DFT results

r²SCAN gives AlZnCuMg3Y3 [P-6, #174] a mean atomic volume of 22.6 Å^3/atom.

r²SCAN predicts that Sc3MgO [Cm] has a mean atomic volume of 20.2 Å^3/atom.

r2SCAN+rVV10 gives In2PoSe2 [I41md] a mean atomic volume of 34.1 Å^3/atom.

r²SCAN gives the Hf-Ir-Pd-In compound HfIrPdIn [F-43m, #216] a mean atomic volume of 17.3 Å^3/atom.

r²SCAN predicts that Hf2AsPS2 [Imm2] has a mean atomic volume of 18.3 Å^3/atom.

r²SCAN gives scandium magnesium tin carbide (Sc2MgSnC) [P4/mmm, #123] a mean atomic volume of 18.1 Å^3/atom.

r²SCAN predicts that scandium cobalt germanide (ScCo2Ge4) [Pnma, #62] has a mean atomic volume of 14.6 Å^3/atom.

r2SCAN+rVV10 predicts that C11H8Cl2N2OS [P-1, #2] has a mean atomic volume of 11.4 Å^3/atom.